When the reaction Al(CH3CH(CH2)CH3)(acac)* → Al(CH3CH(CH2)CH3)* + acac* on Al-terminated NiAl(100) (acac: acetylacetonate) is calculated with rev-vdW-DF2, the Al-O distance in the transition state (breaking bond) is 2.81 Å, the magnitude of the transition state's imaginary frequency (rigid slab) is 7 cm-1 and the zero-point correction to the forward barrier is 0.01 eV.